crystal	space group	method	color coordinate L*	CIELAB a*	b* value	C* (CIELAB color)
ordered Ba0.5Ca0.5GaSi	P63/mmc	r2SCAN	70	-2	-3	3
Mn2Ni3Si	P63/mmc	r2SCAN	79	5	-2	5
WRuIr6	P4/mmm	r2SCAN	86	0.00	0.00	0.00
La2Sn	Pnma	r2SCAN	78	1	3	4
ZrPd2Al5	I4/mmm	r2SCAN	79	0.00	3	3
Ag5Ga3	Pmm2	r2SCAN	90	1	2	2
TiPd4Cu5	P-1	r2SCAN	86	-3	4	5
Ni2AgIn2	P4/mbm	r2SCAN	79	-2	5	5
SrCa2Al4	Immm	r2SCAN	81	3	9	10
CaNi2Al9	I41/amd	r2SCAN	85	0.00	3	3
SrAg2In	Pnma	r2SCAN	84	-2	0.00	2
La3YBi5	P63/mcm	r2SCAN+rVV10	76	-2	3	4
ScZrS3	P21/m	r2SCAN	53	-3	-13	14
SrYPd2	P4/mmm	r2SCAN	80	-2	15	15
Mg2Ag3Ga2	C2/m	r2SCAN	83	0.00	-4	4
VMnCoRu	F-43m	r2SCAN	85	-3	-1	3